First-principles data

Compound & Symmetry & Theory & Hole mass (harmonic mean over directions) [m_e] \\
\hline
SnGe5C6 & Cm & r2SCAN & 0.353 \\